Calculated properties

Within r²SCANh, CuMg24Cd6GaS32 (P-43m) is found to have a calculated bandgap energy of 2.1 eV.

ordered In<sub>0.5</sub>Ga<sub>0.5</sub>I<sub>2</sub> (Pnna) was studied in HSE06, where its calculated bandgap energy equals 2.3 eV.